Calculations on V on Si's site at the Si core of the basal 30° Shockley partial in SiC (space group P63mc) (4H polytype, Burgers vector 1/3⟨1-100⟩, line along ⟨11-20⟩, glide plane (0001), core structure: glide set, with its core atoms paired along the line, one defect per 12.3 Å of line) with DFT-r2SCAN yield a distance between V and its closest neighboring atom at the core, charge 0 of 1.99 Å, a q_Löwdin(V) at the dislocation core, defect charge q = 0 of 1.15 e, a Hirshfeld moment on the V atom at the dislocation core (q = 0) of 0.94 μB, a distance of the lowest-energy site from the dislocation core centre, charge state 0 of 2.7 Å and an excess Voronoi volume, in the undecorated dislocation core, of the lowest-energy site for defect charge 0 of 4.3 %.